Crystal, Case, Functional, Remark, "log10 of the equilibrium fractional coverage by the intact molecule at 250 °C, ignoring reactions"
a-SiO₂ (4.1 OH/nm²), "tris(acetylacetonato)ruthenium adsorbed on a full inhibitor layer of acetic acid (bound by AcOH + OH* → C2H3O2* + H2O; 3.4 per nm²), 1.45 nm² supercell, gas pressure 10 Pa", transition-state theory on rev-vdW-DF2//r2SCAN+rVV10, not checked against measurements; crowded by its periodic images; one patch of a glass that a learned potential made; the slab has a lower form; with estimated vibrations, -5.9